HSE06 predicts that Li on Mg's site in MgSO4 (Pnma) (remark: further charges may be stable) has a (0/-) CTL above the VBM of 0.67 eV and a (0/-) CTL below the CBM of 7.17 eV. HSE06 gives the point defect Co_{Ga} in ordered Ga0.5Al1.5O3 (#148) a (+/0) CTL above the VBM of 0.96 eV, a (+/0) CTL below the CBM of 5.92 eV, a (0/-) CTL above the VBM of 2.97 eV, a (0/-) CTL below the CBM of 3.91 eV, a (-/2-) CTL above the VBM of 6.65 eV and a (-/2-) CTL below the CBM of 0.23 eV. HSE06 predicts that Cl on O's site next to Hf on Zr's site in monoclinic ZrO2 (P21/c) has a (+/0) CTL above the VBM of 4.85 eV, a (+/0) CTL below the CBM of 0.35 eV, a (0/-) CTL above the VBM of 5.10 eV and a (0/-) CTL below the CBM of 0.10 eV. r2SCAN with HSE06 band edges gives the point defect H_{i} in Cu2CdSiSe3S (#8) a (+/-) CTL above the VBM of 0.94 eV and a (+/-) CTL below the CBM of 0.73 eV. HSE06 predicts that the point defect Zn_{Sr} in Sr2ZnWO6 (#14) (remark: The perfect crystal gains by a distortion that a defect or a carrier set off in another calculation, so it is probably unstable at 0 K, and these numbers are for the undistorted form) has a (2+/0) CTL above the VBM of 0.68 eV and a (2+/0) CTL below the CBM of 3.90 eV. r2SCAN with HSE06 band edges gives substitutional vanadium on the Tb site in TbSF (#129) (remark: 4f levels left out) a (2+/+) CTL above the VBM of 0.12 eV, a (2+/+) CTL below the CBM of 2.06 eV, a (+/0) CTL above the VBM of 0.55 eV, a (+/0) CTL below the CBM of 1.63 eV, a (0/-) CTL above the VBM of 1.42 eV and a (0/-) CTL below the CBM of 0.75 eV. HSE06 gives La on Hg's site in HgCdTe2 (Pmn21) a (+/0) CTL above the VBM of 0.72 eV and a (+/0) CTL below the CBM of 0.00 eV. r2SCAN with HSE06 band edges gives F on O's site in SrZr(PO4)2 (P-1) (site 2i at 0.31 0.9 0.58) a (+/-) CTL above the VBM of 4.47 eV and a (+/-) CTL below the CBM of 1.62 eV. DD-RSH-CAM gives the point defect Va_{O} in BiScO3 (#161) (remark: further charges may be stable) a (2+/0) CTL above the VBM of 3.10 eV, a (2+/0) CTL below the CBM of 1.78 eV, a (0/2-) CTL above the VBM of 3.79 eV and a (0/2-) CTL below the CBM of 1.08 eV. DD-RSH-CAM predicts that Ag vacancy in Ag2InGaS4 (I-4) (site 2c at 0 0.5 0.25) (remark: further charges may be stable) has a (+/-) CTL above the VBM of 0.29 eV and a (+/-) CTL below the CBM of 2.06 eV. r2SCAN with HSE06 band edges gives the point defect Co_{i} in monoclinic Ga2O3 (remark: further charges may be stable) a (4+/3+) CTL above the VBM of 0.81 eV, a (4+/3+) CTL below the CBM of 3.37 eV, a (3+/2+) CTL above the VBM of 1.60 eV, a (3+/2+) CTL below the CBM of 2.58 eV, a (2+/+) CTL above the VBM of 2.66 eV and a (2+/+) CTL below the CBM of 1.52 eV. DD-RSH-CAM predicts that the point defect Pd_{Al} in 2H-AlN has a (2+/+) CTL above the VBM of 0.53 eV, a (2+/+) CTL below the CBM of 5.94 eV, a (+/0) CTL above the VBM of 1.46 eV, a (+/0) CTL below the CBM of 5.01 eV, a (0/-) CTL above the VBM of 3.02 eV and a (0/-) CTL below the CBM of 3.45 eV. r2SCAN with HSE06 band edges predicts that the point defect H_{i} in RhGeTe (#61) has a (+/0) CTL above the VBM of 0.65 eV and a (+/0) CTL below the CBM of 0.01 eV. r2SCAN+rVV10 with HSE06 band edges predicts that the point defect Al_{Zn} in cubic ZnTe has a (+/-) CTL above the VBM of 2.18 eV and a (+/-) CTL below the CBM of 0.14 eV. HSE06 predicts that the point defect Si_{B} in Bi3(TeO6)(BO3) (#173) has a (+/-) CTL above the VBM of 2.87 eV and a (+/-) CTL below the CBM of 1.16 eV. r2SCAN with HSE06 band edges predicts that the point defect O_{i} in orthorhombic AgAlO2 has a (+/0) CTL above the VBM of 0.90 eV, a (+/0) CTL below the CBM of 1.49 eV, a (-/2-) CTL above the VBM of 2.33 eV and a (-/2-) CTL below the CBM of 0.06 eV. HSE06 predicts that the point defect Nb_{Te} in Na2Te2O5 (#15) (frac. coords [0.06, 0.5, 0.18], Wyckoff symbol 8f) has a (+/0) CTL above the VBM of 2.17 eV, a (+/0) CTL below the CBM of 1.91 eV, a (0/-) CTL above the VBM of 2.42 eV and a (0/-) CTL below the CBM of 1.67 eV. r2SCAN+rVV10 with HSE06 band edges predicts that the point defect Cl_{O} in TeO2 (#15) (remark: further charges may be stable) has a (+/-) CTL above the VBM of 2.30 eV and a (+/-) CTL below the CBM of 1.47 eV. HSE06 gives the N_{O}–Ca_{Al} center in alpha-Al2O3 (#167) (remark: Ca_Al–N_O(+4) can rearrange into a lower defect; Ca_Al–N_O(+4) may not be converged; the host may rearrange around Ca_Al–N_O(+2); the host may rearrange around Ca_Al–N_O(+4)) a (4+/2+) CTL above the VBM of 0.42 eV and a (4+/2+) CTL below the CBM of 7.68 eV. r2SCAN with HSE06 band edges gives the point defect Mn_{Zn} in Sr2ZnN2 (#139) a (+/0) CTL above the VBM of 0.64 eV, a (+/0) CTL below the CBM of 1.03 eV, a (0/-) CTL above the VBM of 1.38 eV and a (0/-) CTL below the CBM of 0.29 eV. HSE06 gives the N_{i}–Nb_{Hf} center in monoclinic HfO2 (remark: Nb_Hf–N_i(-3) can rearrange into a lower defect; Nb_Hf–N_i can rearrange into a lower defect) a (3-/4-) CTL above the VBM of 5.11 eV and a (3-/4-) CTL below the CBM of 0.58 eV. r2SCAN+rVV10 with HSE06 band edges predicts that the point defect N_{S} in CsTmS2 (#166) (remark: 4f levels left out) has a (0/-) CTL above the VBM of 0.85 eV and a (0/-) CTL below the CBM of 2.15 eV. HSE06 gives the point defect Al_{Si} in AgGeSiP3 (#8) a (0/-) CTL above the VBM of 0.04 eV and a (0/-) CTL below the CBM of 0.27 eV. HSE06 gives Ti on Y's site in YF3 (P63/m) (remark: further charges may be stable) a (+/0) CTL above the VBM of 4.26 eV, a (+/0) CTL below the CBM of 6.17 eV, a (0/-) CTL above the VBM of 6.92 eV, a (0/-) CTL below the CBM of 3.51 eV, a (-/3-) CTL above the VBM of 10.24 eV and a (-/3-) CTL below the CBM of 0.19 eV.